Calculated properties

formula	space group	theory	hole effective mass m_h* harmonically averaged over directions [mₑ]	Voigt–Reuss–Hill shear modulus [GPa]	Young's modulus (Voigt–Reuss–Hill average) [GPa]	maximum phonon frequency at Γ (simulation cell) [cm^-1]	formation energy referenced to the P-4m2 phases of B2AsP and Al2AsP [meV/atom]	Poisson's ratio (Hill)
Al3BAs2P2	No. 42	HISS	0.299	65.20	161.3	650.4	120.7	0.237